First-principles data

- AgCu2 (space group I4/mmm): SevenNet-l3i5 (machine-learned potential) formation energy per atom 0.08 eV/atom
- Zr4TaS10 (space group C2/m): SCAN+rVV10 (remark: doubtful: it includes the strain energy of another functional's geometry) formation energy per atom -1.69 eV/atom
- BiSb2GaTe6 (space group P1), two-dimensional crystal, 1 layer thick: r2SCAN+rVV10 (remark: doubtful: it includes the strain energy of another functional's geometry) formation energy per atom -0.11 eV/atom
- ZrCd3 (space group Pm-3m): DFT (LDA) (remark: doubtful: it includes the strain energy of another functional's geometry) formation energy per atom -0.14 eV/atom
- Zr3Co4Ge4 (space group Immm): DFT (r2SCAN) formation energy per atom -0.58 eV/atom
- SnSi2Ge6C (space group Cm): hybrid DFT (HSE06) formation energy per atom 0.27 eV/atom
- Au3InSb2 (space group I4/mmm): MS-B86bl (remark: doubtful: it includes the strain energy of another functional's geometry) formation energy per atom -0.14 eV/atom
- Ti6CoRu7Al2 (space group C2): DFT (r2SCAN) formation energy per atom -0.83 eV/atom